According to hybrid DFT (HSE06), orthorhombic KNaPtO2 (#59) has a calculated band gap of 2.76 eV.
At the DFT (r2SCAN) level, rock-salt mercury(II) sulfide (#225) shows a calculated band gap of 0.00 eV. As measured, HgS (α, P3121) has a band gap of 2.03 eV (direct).
According to DD-r²SCANH with spin-orbit coupling, trigonal Ba5Nb4O15 (#164) has a calculated band gap of 4.89 eV. Experiment gives it a band gap of 3.8 eV.
According to hybrid DFT (HSE06), Y2(CN2)3 (C2/m) has a calculated band gap of 3.61 eV.